compound; system; functional; remark; result
4H-SiC(0001), with one OH on each top Si atom; reaction Mo(PhEt)2 → Mo(PhEt)* + PhEt (Mo(PhEt)2 = bis(ethylbenzene)molybdenum), 0.98 nm² cell; HSE06-D3(BJ)//r2SCAN+rVV10; "not checked against measurements; its electronic state is in doubt; on the hexagonally stacked one of this polytype's two terraces"; reaction energy from the separated reactants to the separated products 1.03 eV
amorphous SiO2 surface with an OH density of 4.1 nm⁻²; "reaction [C2H3O2]* + Mo(MeCp)(CO)2(NO) → [C2H3O2]Mo(MeCp)(CO)(NO)* + CO (Mo(MeCp)(CO)2(NO) = dicarbonyl(methylcyclopentadienyl)(nitrosyl)molybdenum) at a full inhibitor layer of acetic acid (bound by AcOH + OH* → C2H3O2* + H2O; 3.4 per nm²), surface cell area 1.45 nm²"; r2SCAN+rVV10; "not checked against measurements; one patch of a glass that a learned potential made; the slab has a lower form"; "energy change of reaction from isolated reactants to adsorbed products 0.71 eV; reaction energy from the separated reactants to the separated products 0.91 eV"
OH-terminated monoclinic HfO2(-111) (2.3 terminal and 2.3 bridging OH nm⁻²); "reaction O-H* + MoO2Cl2 → O-MoO2Cl* + HCl at a full inhibitor layer of butanethiol (bound by BuSH + OH* → C4H9S* + H2O; 3.8 per nm²), less one molecule per cell,, surface cell area 1.31 nm²"; rev-vdW-DF2//r2SCAN+rVV10; not checked against measurements; reaction energy from the separated reactants to the separated products 0.10 eV
bare Mo(110) surface; "reaction Mo(CO)6 → Mo(CO)5* + CO* at a full inhibitor layer of iodoethane (bound by EtI → C2H5* + I*; 2.6 per nm²), less one molecule per cell,, surface cell area 1.54 nm²"; optB88-vdW//r2SCAN+rVV10; "not checked against measurements; other bonds change too; the inhibitors move aside, over an unknown barrier"; energy change of reaction from isolated reactants to adsorbed products -3.27 eV
bare Cu(111) surface; reaction Ru(acac)3 → Ru(acac)2* + acac* (Ru(acac)3 = tris(acetylacetonato)ruthenium), surface cell area 1.48 nm²; RPBE//r2SCAN+rVV10; not checked against measurements; energy change of reaction from isolated reactants to adsorbed products 2.58 eV
bare W(110) surface; "reaction C6H5* + H2 → C6H6 + H* at a full inhibitor layer of C6H6 (bound by C6H6 → C6H5* + ½ H2; 2.7 per nm²), surface cell area 1.48 nm²"; rev-vdW-DF2//r2SCAN+rVV10; r2SCAN+rVV10 missed its lab check on layers' densities and losses; "energy change of reaction from isolated reactants to adsorbed products -0.99 eV; reaction energy from the separated reactants to the separated products 1.17 eV; reaction energy for desorption of the gaseous product 2.16 eV"
clean TiN(100); "reaction W(CO)6 → W(CO)5* + CO* at a full inhibitor layer of aniline (bound by aniline → C6H6N* + ½ H2; 4.5 per nm²), surface cell area 1.78 nm²"; rev-vdW-DF2//r2SCAN+rVV10; not checked against measurements; energy change of reaction from isolated reactants to adsorbed products 1.15 eV
bare Ru(0001); reaction Co(iPr-amd)2 → Co(iPr-amd)* + iPr-amd* (Co(iPr-amd)2 = bis(N,N'-diisopropylacetamidinato)cobalt), 1.57 nm² cell; RPBE//r2SCAN+rVV10; not checked against measurements; energy change from isolated reactants to adsorbed products, surface annealed -0.21 eV
bare (001) face of TiSi2 in the C54 structure (Strukturbericht notation); "reaction C5H13O2Si* + H2O → C5H14O3Si + H* at a full inhibitor layer of trimethoxy(propyl)silane (bound by Si(nPr)(OMe)3 → SiC5H13O2* + CH3O*; 1.3 per nm²), surface cell area 1.57 nm²"; rev-vdW-DF2//r2SCAN+rVV10; "r2SCAN+rVV10 missed its lab check on layers' densities and losses; other bonds change too; the slab has a lower form"; "energy change of reaction from isolated reactants to adsorbed products -0.72 eV; reaction energy from the separated reactants to the separated products 0.80 eV; reaction energy for desorption of the gaseous product 1.51 eV"
amorphous RuO2 film on Ru(0001) bearing 3.8 OH/nm² (model of the native oxide on Ru); "reaction [C4H11O3P]* + Ru(tmm)(CO)3 → [C4H11O3P]Ru(tmm)(CO)2* + CO (Ru(tmm)(CO)3 = tricarbonyl(trimethylenemethane)ruthenium) at a full inhibitor layer of butylphosphonic acid (bound by BuPO3H2 + OH* → PC4H10O3* + H2O; 3.8 per nm²), less one molecule per cell,, surface cell area 1.57 nm²"; r2SCAN+rVV10; "not checked against measurements; its electronic state is in doubt; one patch of a glass that a learned potential made; the reference layer relaxed to a lower form"; energy change of reaction from isolated reactants to adsorbed products 0.90 eV
(0001)-oriented β-Si3N4 surface exposing 6.0 Si-H sites/nm² and 6.0 NH sites/nm²; reaction Si-H* + MoCl5 → Si-Cl* + MoHCl4, surface cell area 1.50 nm²; HSE06-D3(BJ)//r2SCAN+rVV10; not checked against measurements; "energy change of reaction from isolated reactants to adsorbed products -1.16 eV; reaction energy from the separated reactants to the separated products -0.51 eV; reaction energy for desorption of the gaseous product 0.65 eV"
uncovered cubic TaN(100) in a distorted form; reaction MoO2Br2 → MoO2Br* + Br*, surface cell area 1.54 nm²; rev-vdW-DF2//r2SCAN+rVV10; "not checked against measurements; a structure isn't fully relaxed; its electronic state is in doubt; other bonds change too; the ideal slab's distortion is peculiar to this cell"; energy change from isolated reactants to adsorbed products, surface annealed -5.44 eV
amorphous MoO3 with 4.1 OH per nm² (a model of molybdenum's native oxide); "reaction [C2H3O2]* + MoO2Cl2 → Cl* + [C2H3O2]MoO2Cl* at a full inhibitor layer of acetic acid (bound by AcOH + OH* → C2H3O2* + H2O; 4.1 per nm²), 1.46 nm² cell"; r2SCAN+rVV10; "not checked against measurements; one patch of a glass that a learned potential made; the reference layer relaxed to a lower form"; energy change of reaction from isolated reactants to adsorbed products -0.88 eV